DFT results

Formula  Symmetry  Theory  Remark  ΔE_mix vs. I4/mcm Cr3NAs and I4/mcm Cr3NP [meV per atom]
AsCr6N2P  I-42m  HSE12  doubtful  -5.978